First-principles data

Task: estimate the PBEsol on HSE06 geometries result for a F-on-C substitution (F<sub>C</sub>) in 4H-SiC (4H polytype, charge 0, spin 1/2, on the quasi-cubic site of C, about Cs symmetry, nucleus: Si with 4 C at 1.87 to 1.89 Å, 3.33 Å from the atom with the most spin) (remark: the isotropic part lacks core polarization).
Answer: isotropic HFCC of ²⁹Si -36.9 MHz and A<sub>dip</sub>(²⁹Si) (A∥ = A<sub>iso</sub> + 2A_dip) -3.38 MHz

Q: What does PBEsol on HSE06 geometries give for the Au–H complex (Au<sub>Si</sub>–H<sub>i</sub>) in Si (charge 0, spin 1, about Cs symmetry, nucleus: Si with 4 Si at 2.35 to 2.36 Å, 3.77 Å from the atom with the most spin, mean of 2 alike) (remark: the ground state is unsure; the isotropic part lacks core polarization)?
A: The isotropic HFCC of ²⁹Si is -8.32 MHz and the A<sub>dip</sub>(²⁹Si) (A∥ = A<sub>iso</sub> + 2A_dip) is -2.06 MHz.